{"compound": "alpha-trisilicon tetranitride", "space_group": "P31c, trigonal", "system": "zinc-on-silicon substitution, Wyckoff 6c, CN = 4 (N), d_avg = 1.73 Å", "method": "r2SCAN", "nearest-neighbour Zn–N distance, charge state 0 [Å]": 1.88, "off-centre displacement of the Zn atom at charge 0 [Å]": 0.02, "nearest-neighbour Zn–N distance, charge state -1 [Å]": 1.89, "off-centre displacement of the Zn atom at charge -1 [Å]": 0.04, "nearest-neighbour Zn–N distance, charge state -2 [Å]": 1.92, "off-centre displacement of the Zn atom at charge -2 [Å]": 0.04}